First-principles data

According to r2SCAN+rVV10, a B atom (bonded to 3 Cl, and to Si of the surface) of intact adsorbed BCl3 on bare C54-phase TiSi₂(001) (surface coverage 0.64 nm⁻²) (remark: the thin slab distorts; the surface is metastable, as it has a lower form) has a shortest B–Cl bond of 1.90 Å, a length of the longest boron–chlorine bond of 1.91 Å, a boron–silicon bond distance to the surface of 2.01 Å and a height above the topmost non-hydrogen atom of the adsorbate-free surface of 1.9 Å.